{"formula": "low-density amorphous InGaZnO4 (4.75 g/cm³)", "case": "In atom (bonded to 5 O; 3.01 Å from the defect) at interstitial H (charge -1; as a hydroxyl; nearest metals Ga at 2.4 Å, In at 2.5 Å, Zn at 2.7 Å, In at 2.9 Å and In at 3.0 Å)", "xc": "r²SCAN", "remark": "such values missed their lab check, which had only other elements; a learned potential made the glass; metals trap two of the electrons, and in HSE06 such forms are almost never as stable as charge +1", "¹¹⁵In NMR quadrupolar coupling parameter C_Q [MHz]": 302, "asymmetry parameter of the nuclear quadrupole interaction": 0.82}